Calculated properties

Crystal, Space group, Case, Theory, Calculated VBM–CBM gap [eV]
AlBN2, P-4m2, -, PW91, 3.10
(101̄0)-oriented MgLi₅ surface, #189, t_film = 18.3 Å, RPBE, 0.00